Computed values

When K2Au3 (Immm) (r2SCAN structure, axes a < b < c) is calculated with LAK + Boltzmann transport with a constant mean free path (remark: not checked against measurements), the transverse Lorentz-force magnetoresistance Δρ/ρ (mean over three axes, B × MFP = 100 T nm) is 1.0 %, the transverse Lorentz-force magnetoresistance Δρ/ρ (mean over three axes, B × MFP = 1000 T nm) is 27 %, the relative resistivity change from orbital motion in a longitudinal magnetic field, averaged over three axes at Bℓ = 100 T nm is 0.40 % and the relative resistivity change from orbital motion in a longitudinal magnetic field, averaged over three axes at Bℓ = 1000 T nm is 8.4 %. We ran PBEsol + Boltzmann transport with a constant mean free path on cubic BaNbO3 (r2SCAN structure) (remark: not checked against measurements) and found that its transverse Lorentz-force magnetoresistance Δρ/ρ (mean over three axes, B × MFP = 100 T nm) is 0.38 %, its transverse Lorentz-force magnetoresistance Δρ/ρ (mean over three axes, B × MFP = 1000 T nm) is 13 %, its relative resistivity change from orbital motion in a longitudinal magnetic field, averaged over three axes at Bℓ = 100 T nm is 0.14 % and its relative resistivity change from orbital motion in a longitudinal magnetic field, averaged over three axes at Bℓ = 1000 T nm is 2.0 %. When Ir2Al9 (P2_1/c) (r2SCAN structure, axes a < b < c) is calculated with r2SCAN + Boltzmann transport with a constant mean free path (remark: not checked against measurements), the transverse Lorentz-force magnetoresistance Δρ/ρ (mean over three axes, B × MFP = 100 T nm) is 2.6 %, the transverse Lorentz-force magnetoresistance Δρ/ρ (mean over three axes, B × MFP = 1000 T nm) is 57 %, the relative resistivity change from orbital motion in a longitudinal magnetic field, averaged over three axes at Bℓ = 100 T nm is 1.3 % and the relative resistivity change from orbital motion in a longitudinal magnetic field, averaged over three axes at Bℓ = 1000 T nm is 25 %. When LaPdSb2 (P4/nmm) (r2SCAN structure) is calculated with LAK + Boltzmann transport with a constant mean free path (remark: not checked against measurements; without dispersion, so weakly bound layers or chains may lie too far apart), the transverse Lorentz-force magnetoresistance Δρ/ρ (mean over three axes, B × MFP = 100 T nm) is 3.3 %, the transverse Lorentz-force magnetoresistance Δρ/ρ (mean over three axes, B × MFP = 1000 T nm) is 81 %, the relative resistivity change from orbital motion in a longitudinal magnetic field, averaged over three axes at Bℓ = 100 T nm is 1.5 % and the relative resistivity change from orbital motion in a longitudinal magnetic field, averaged over three axes at Bℓ = 1000 T nm is 21 %. When SrCo2Al9 (P6/mmm) (r2SCAN structure) is calculated with HSE06 + Boltzmann transport with a constant mean free path (remark: not checked against measurements), the transverse Lorentz-force magnetoresistance Δρ/ρ (mean over three axes, B × MFP = 100 T nm) is 0.79 %, the transverse Lorentz-force magnetoresistance Δρ/ρ (mean over three axes, B × MFP = 1000 T nm) is 23 %, the relative resistivity change from orbital motion in a longitudinal magnetic field, averaged over three axes at Bℓ = 100 T nm is 0.27 % and the relative resistivity change from orbital motion in a longitudinal magnetic field, averaged over three axes at Bℓ = 1000 T nm is 7.2 %. We ran r2SCAN + SOC + Boltzmann transport with a constant mean free path on MoNiP (P-62m) (r2SCAN structure) (remark: not checked against measurements) and found that its transverse Lorentz-force magnetoresistance Δρ/ρ (mean over three axes, B × MFP = 100 T nm) is 0.83 %, its transverse Lorentz-force magnetoresistance Δρ/ρ (mean over three axes, B × MFP = 1000 T nm) is 23 %, its relative resistivity change from orbital motion in a longitudinal magnetic field, averaged over three axes at Bℓ = 100 T nm is 0.26 % and its relative resistivity change from orbital motion in a longitudinal magnetic field, averaged over three axes at Bℓ = 1000 T nm is 5.4 %. We ran r2SCAN + SOC + Boltzmann transport with a constant mean free path on L21 ScNi2In (r2SCAN structure) (remark: not checked against measurements) and found that its transverse Lorentz-force magnetoresistance Δρ/ρ (mean over three axes, B × MFP = 100 T nm) is 0.80 %, its transverse Lorentz-force magnetoresistance Δρ/ρ (mean over three axes, B × MFP = 1000 T nm) is 26 %, its relative resistivity change from orbital motion in a longitudinal magnetic field, averaged over three axes at Bℓ = 100 T nm is 0.26 % and its relative resistivity change from orbital motion in a longitudinal magnetic field, averaged over three axes at Bℓ = 1000 T nm is 7.5 %. We ran LAK + Boltzmann transport with a constant mean free path on IrGa2 (Cmcm) (r2SCAN structure, axes a < c < b) (remark: not checked against measurements) and found that its transverse Lorentz-force magnetoresistance Δρ/ρ (mean over three axes, B × MFP = 100 T nm) is 0.54 %, its transverse Lorentz-force magnetoresistance Δρ/ρ (mean over three axes, B × MFP = 1000 T nm) is 22 %, its relative resistivity change from orbital motion in a longitudinal magnetic field, averaged over three axes at Bℓ = 100 T nm is 0.21 % and its relative resistivity change from orbital motion in a longitudinal magnetic field, averaged over three axes at Bℓ = 1000 T nm is 7.6 %. We ran HSE06 + Boltzmann transport with a constant mean free path on CaAu5 (F-43m) (r2SCAN structure) (remark: not checked against measurements) and found that its transverse Lorentz-force magnetoresistance Δρ/ρ (mean over three axes, B × MFP = 100 T nm) is 2.0 %, its transverse Lorentz-force magnetoresistance Δρ/ρ (mean over three axes, B × MFP = 1000 T nm) is 43 %, its relative resistivity change from orbital motion in a longitudinal magnetic field, averaged over three axes at Bℓ = 100 T nm is 1.4 % and its relative resistivity change from orbital motion in a longitudinal magnetic field, averaged over three axes at Bℓ = 1000 T nm is 29 %. We ran r2SCAN + Boltzmann transport with a constant mean free path on α-ZrSb2 (r2SCAN structure, axes c < a < b) (remark: not checked against measurements) and found that its transverse Lorentz-force magnetoresistance Δρ/ρ (mean over three axes, B × MFP = 100 T nm) is 3.3 %, its transverse Lorentz-force magnetoresistance Δρ/ρ (mean over three axes, B × MFP = 1000 T nm) is 95 %, its relative resistivity change from orbital motion in a longitudinal magnetic field, averaged over three axes at Bℓ = 100 T nm is 1.1 % and its relative resistivity change from orbital motion in a longitudinal magnetic field, averaged over three axes at Bℓ = 1000 T nm is 16 %. When LuRh (Pm-3m) (r2SCAN structure) is calculated with r2SCAN + SOC + Boltzmann transport with a constant mean free path (remark: not checked against measurements), the transverse Lorentz-force magnetoresistance Δρ/ρ (mean over three axes, B × MFP = 100 T nm) is 3.1 %, the transverse Lorentz-force magnetoresistance Δρ/ρ (mean over three axes, B × MFP = 1000 T nm) is 65 %, the relative resistivity change from orbital motion in a longitudinal magnetic field, averaged over three axes at Bℓ = 100 T nm is 0.31 % and the relative resistivity change from orbital motion in a longitudinal magnetic field, averaged over three axes at Bℓ = 1000 T nm is 3.8 %. When TiOsGe (Ima2) (r2SCAN structure, axes c < a < b) is calculated with r2SCAN + SOC + Boltzmann transport with a constant mean free path (remark: not checked against measurements), the transverse Lorentz-force magnetoresistance Δρ/ρ (mean over three axes, B × MFP = 100 T nm) is 1.8 %, the transverse Lorentz-force magnetoresistance Δρ/ρ (mean over three axes, B × MFP = 1000 T nm) is 54 %, the relative resistivity change from orbital motion in a longitudinal magnetic field, averaged over three axes at Bℓ = 100 T nm is 0.48 % and the relative resistivity change from orbital motion in a longitudinal magnetic field, averaged over three axes at Bℓ = 1000 T nm is 11 %. When B82-Zr2Al (r2SCAN structure) is calculated with r2SCAN + Boltzmann transport with a constant mean free path (remark: not checked against measurements), the transverse Lorentz-force magnetoresistance Δρ/ρ (mean over three axes, B × MFP = 100 T nm) is 0.94 %, the transverse Lorentz-force magnetoresistance Δρ/ρ (mean over three axes, B × MFP = 1000 T nm) is 32 %, the relative resistivity change from orbital motion in a longitudinal magnetic field, averaged over three axes at Bℓ = 100 T nm is 0.29 % and the relative resistivity change from orbital motion in a longitudinal magnetic field, averaged over three axes at Bℓ = 1000 T nm is 8.6 %. When LuSn2 (Cmcm) (r2SCAN structure, axes c < a < b) is calculated with HSE06 + Boltzmann transport with a constant mean free path (remark: not checked against measurements), the transverse Lorentz-force magnetoresistance Δρ/ρ (mean over three axes, B × MFP = 100 T nm) is 2.0 %, the transverse Lorentz-force magnetoresistance Δρ/ρ (mean over three axes, B × MFP = 1000 T nm) is 48 %, the relative resistivity change from orbital motion in a longitudinal magnetic field, averaged over three axes at Bℓ = 100 T nm is 1.1 % and the relative resistivity change from orbital motion in a longitudinal magnetic field, averaged over three axes at Bℓ = 1000 T nm is 23 %. We ran r2SCAN + SOC + Boltzmann transport with a constant mean free path on LuHCl (R-3m) (r2SCAN structure) (remark: not checked against measurements; without dispersion, so weakly bound layers or chains may lie too far apart) and found that its transverse Lorentz-force magnetoresistance Δρ/ρ (mean over three axes, B × MFP = 100 T nm) is 0.95 %, its transverse Lorentz-force magnetoresistance Δρ/ρ (mean over three axes, B × MFP = 1000 T nm) is 63 %, its relative resistivity change from orbital motion in a longitudinal magnetic field, averaged over three axes at Bℓ = 100 T nm is 0.13 % and its relative resistivity change from orbital motion in a longitudinal magnetic field, averaged over three axes at Bℓ = 1000 T nm is 2.0 %. When Hf5Rh2In4 (Pbam) (r2SCAN structure, axes c < a < b) is calculated with PBEsol + Boltzmann transport with a constant mean free path (remark: not checked against measurements), the transverse Lorentz-force magnetoresistance Δρ/ρ (mean over three axes, B × MFP = 100 T nm) is 4.8 %, the transverse Lorentz-force magnetoresistance Δρ/ρ (mean over three axes, B × MFP = 1000 T nm) is 120 %, the relative resistivity change from orbital motion in a longitudinal magnetic field, averaged over three axes at Bℓ = 100 T nm is 1.7 % and the relative resistivity change from orbital motion in a longitudinal magnetic field, averaged over three axes at Bℓ = 1000 T nm is 22 %. When Pd5AlI2 (I4/mmm) (r2SCAN structure) is calculated with PBEsol + Boltzmann transport with a constant mean free path (remark: not checked against measurements; without dispersion, so weakly bound layers or chains may lie too far apart), the transverse Lorentz-force magnetoresistance Δρ/ρ (mean over three axes, B × MFP = 100 T nm) is 1.5 %, the transverse Lorentz-force magnetoresistance Δρ/ρ (mean over three axes, B × MFP = 1000 T nm) is 55 %, the relative resistivity change from orbital motion in a longitudinal magnetic field, averaged over three axes at Bℓ = 100 T nm is 0.53 % and the relative resistivity change from orbital motion in a longitudinal magnetic field, averaged over three axes at Bℓ = 1000 T nm is 12 %. We ran HSE06 + Boltzmann transport with a constant mean free path on CrB-type ScSi (Cmcm) (r2SCAN structure, axes c < a < b) (remark: not checked against measurements) and found that its transverse Lorentz-force magnetoresistance Δρ/ρ (mean over three axes, B × MFP = 100 T nm) is 0.64 %, its transverse Lorentz-force magnetoresistance Δρ/ρ (mean over three axes, B × MFP = 1000 T nm) is 27 %, its relative resistivity change from orbital motion in a longitudinal magnetic field, averaged over three axes at Bℓ = 100 T nm is 0.37 % and its relative resistivity change from orbital motion in a longitudinal magnetic field, averaged over three axes at Bℓ = 1000 T nm is 15 %. When Cu4Al (P2_13) (r2SCAN structure) is calculated with r2SCAN + Boltzmann transport with a constant mean free path (remark: not checked against measurements), the transverse Lorentz-force magnetoresistance Δρ/ρ (mean over three axes, B × MFP = 100 T nm) is 2.3 %, the transverse Lorentz-force magnetoresistance Δρ/ρ (mean over three axes, B × MFP = 1000 T nm) is 50 %, the relative resistivity change from orbital motion in a longitudinal magnetic field, averaged over three axes at Bℓ = 100 T nm is 1.0 % and the relative resistivity change from orbital motion in a longitudinal magnetic field, averaged over three axes at Bℓ = 1000 T nm is 17 %. We ran r2SCAN + SOC + Boltzmann transport with a constant mean free path on HfOsSi (P-62m) (r2SCAN structure) (remark: not checked against measurements) and found that its transverse Lorentz-force magnetoresistance Δρ/ρ (mean over three axes, B × MFP = 100 T nm) is 2.1 %, its transverse Lorentz-force magnetoresistance Δρ/ρ (mean over three axes, B × MFP = 1000 T nm) is 59 %, its relative resistivity change from orbital motion in a longitudinal magnetic field, averaged over three axes at Bℓ = 100 T nm is 1.1 % and its relative resistivity change from orbital motion in a longitudinal magnetic field, averaged over three axes at Bℓ = 1000 T nm is 19 %. When BaPtIn2 (Cmcm) (r2SCAN structure, axes a < c < b) is calculated with r2SCAN + SOC + Boltzmann transport with a constant mean free path (remark: not checked against measurements), the transverse Lorentz-force magnetoresistance Δρ/ρ (mean over three axes, B × MFP = 100 T nm) is 1.7 %, the transverse Lorentz-force magnetoresistance Δρ/ρ (mean over three axes, B × MFP = 1000 T nm) is 51 %, the relative resistivity change from orbital motion in a longitudinal magnetic field, averaged over three axes at Bℓ = 100 T nm is 0.43 % and the relative resistivity change from orbital motion in a longitudinal magnetic field, averaged over three axes at Bℓ = 1000 T nm is 10 %. We ran HSE06 + Boltzmann transport with a constant mean free path on YPt2B (P6_222) (r2SCAN structure) (remark: not checked against measurements) and found that its transverse Lorentz-force magnetoresistance Δρ/ρ (mean over three axes, B × MFP = 100 T nm) is 2.4 %, its transverse Lorentz-force magnetoresistance Δρ/ρ (mean over three axes, B × MFP = 1000 T nm) is 94 %, its relative resistivity change from orbital motion in a longitudinal magnetic field, averaged over three axes at Bℓ = 100 T nm is 0.63 % and its relative resistivity change from orbital motion in a longitudinal magnetic field, averaged over three axes at Bℓ = 1000 T nm is 13 %. We ran r2SCAN + Boltzmann transport with a constant mean free path on BaPd (Cmcm) (r2SCAN structure, axes a < c < b) (remark: not checked against measurements) and found that its transverse Lorentz-force magnetoresistance Δρ/ρ (mean over three axes, B × MFP = 100 T nm) is 7.0 %, its transverse Lorentz-force magnetoresistance Δρ/ρ (mean over three axes, B × MFP = 1000 T nm) is 160 %, its relative resistivity change from orbital motion in a longitudinal magnetic field, averaged over three axes at Bℓ = 100 T nm is 2.4 % and its relative resistivity change from orbital motion in a longitudinal magnetic field, averaged over three axes at Bℓ = 1000 T nm is 25 %. We ran PBEsol + Boltzmann transport with a constant mean free path on LaNiP (P6_3/mmc) (r2SCAN structure) (remark: not checked against measurements) and found that its transverse Lorentz-force magnetoresistance Δρ/ρ (mean over three axes, B × MFP = 100 T nm) is 1.6 %, its transverse Lorentz-force magnetoresistance Δρ/ρ (mean over three axes, B × MFP = 1000 T nm) is 49 %, its relative resistivity change from orbital motion in a longitudinal magnetic field, averaged over three axes at Bℓ = 100 T nm is 0.32 % and its relative resistivity change from orbital motion in a longitudinal magnetic field, averaged over three axes at Bℓ = 1000 T nm is 4.2 %. We ran PBEsol + Boltzmann transport with a constant mean free path on RhPb (P6/mmm) (r2SCAN structure) (remark: not checked against measurements) and found that its transverse Lorentz-force magnetoresistance Δρ/ρ (mean over three axes, B × MFP = 100 T nm) is 0.71 %, its transverse Lorentz-force magnetoresistance Δρ/ρ (mean over three axes, B × MFP = 1000 T nm) is 23 %, its relative resistivity change from orbital motion in a longitudinal magnetic field, averaged over three axes at Bℓ = 100 T nm is 0.36 % and its relative resistivity change from orbital motion in a longitudinal magnetic field, averaged over three axes at Bℓ = 1000 T nm is 11 %. We ran LAK + Boltzmann transport with a constant mean free path on Y5S7 (C2/m) (r2SCAN structure, axes b < c < a) (remark: not checked against measurements) and found that its transverse Lorentz-force magnetoresistance Δρ/ρ (mean over three axes, B × MFP = 100 T nm) is 0.84 %, its transverse Lorentz-force magnetoresistance Δρ/ρ (mean over three axes, B × MFP = 1000 T nm) is 45 %, its relative resistivity change from orbital motion in a longitudinal magnetic field, averaged over three axes at Bℓ = 100 T nm is 0.18 % and its relative resistivity change from orbital motion in a longitudinal magnetic field, averaged over three axes at Bℓ = 1000 T nm is 7.5 %. When BaNi2Si2 (Cmcm) (r2SCAN structure, axes b < a < c) is calculated with LAK + Boltzmann transport with a constant mean free path (remark: not checked against measurements), the transverse Lorentz-force magnetoresistance Δρ/ρ (mean over three axes, B × MFP = 100 T nm) is 1.1 %, the transverse Lorentz-force magnetoresistance Δρ/ρ (mean over three axes, B × MFP = 1000 T nm) is 18 %, the relative resistivity change from orbital motion in a longitudinal magnetic field, averaged over three axes at Bℓ = 100 T nm is 0.53 % and the relative resistivity change from orbital motion in a longitudinal magnetic field, averaged over three axes at Bℓ = 1000 T nm is 6.6 %. We ran PBEsol + Boltzmann transport with a constant mean free path on HfSb2 (P4/nmm) (r2SCAN structure) (remark: not checked against measurements) and found that its transverse Lorentz-force magnetoresistance Δρ/ρ (mean over three axes, B × MFP = 100 T nm) is 1.6 %, its transverse Lorentz-force magnetoresistance Δρ/ρ (mean over three axes, B × MFP = 1000 T nm) is 54 %, its relative resistivity change from orbital motion in a longitudinal magnetic field, averaged over three axes at Bℓ = 100 T nm is 0.62 % and its relative resistivity change from orbital motion in a longitudinal magnetic field, averaged over three axes at Bℓ = 1000 T nm is 9.0 %. We ran LAK + Boltzmann transport with a constant mean free path on AgMo6Te6 (C2/m) (r2SCAN structure, axes b < c < a) (remark: not checked against measurements; without dispersion, so weakly bound layers or chains may lie too far apart) and found that its transverse Lorentz-force magnetoresistance Δρ/ρ (mean over three axes, B × MFP = 100 T nm) is 0.53 %, its transverse Lorentz-force magnetoresistance Δρ/ρ (mean over three axes, B × MFP = 1000 T nm) is 25 %, its relative resistivity change from orbital motion in a longitudinal magnetic field, averaged over three axes at Bℓ = 100 T nm is 0.30 % and its relative resistivity change from orbital motion in a longitudinal magnetic field, averaged over three axes at Bℓ = 1000 T nm is 12 %. We ran r2SCAN + Boltzmann transport with a constant mean free path on LuPt2Si (Pnma) (r2SCAN structure, axes c < b < a) (remark: not checked against measurements) and found that its transverse Lorentz-force magnetoresistance Δρ/ρ (mean over three axes, B × MFP = 100 T nm) is 1.7 %, its transverse Lorentz-force magnetoresistance Δρ/ρ (mean over three axes, B × MFP = 1000 T nm) is 44 %, its relative resistivity change from orbital motion in a longitudinal magnetic field, averaged over three axes at Bℓ = 100 T nm is 1.2 % and its relative resistivity change from orbital motion in a longitudinal magnetic field, averaged over three axes at Bℓ = 1000 T nm is 33 %. We ran HSE06 + Boltzmann transport with a constant mean free path on LaRh3B2 (P6/mmm) (r2SCAN structure) (remark: not checked against measurements) and found that its transverse Lorentz-force magnetoresistance Δρ/ρ (mean over three axes, B × MFP = 100 T nm) is 0.77 %, its transverse Lorentz-force magnetoresistance Δρ/ρ (mean over three axes, B × MFP = 1000 T nm) is 34 %, its relative resistivity change from orbital motion in a longitudinal magnetic field, averaged over three axes at Bℓ = 100 T nm is 0.35 % and its relative resistivity change from orbital motion in a longitudinal magnetic field, averaged over three axes at Bℓ = 1000 T nm is 9.9 %. We ran HSE06 + Boltzmann transport with a constant mean free path on Ca5Ir (Pnma) (r2SCAN structure, axes c < a < b) (remark: not checked against measurements) and found that its transverse Lorentz-force magnetoresistance Δρ/ρ (mean over three axes, B × MFP = 100 T nm) is 7.6 %, its transverse Lorentz-force magnetoresistance Δρ/ρ (mean over three axes, B × MFP = 1000 T nm) is 110 %, its relative resistivity change from orbital motion in a longitudinal magnetic field, averaged over three axes at Bℓ = 100 T nm is 5.0 % and its relative resistivity change from orbital motion in a longitudinal magnetic field, averaged over three axes at Bℓ = 1000 T nm is 54 %.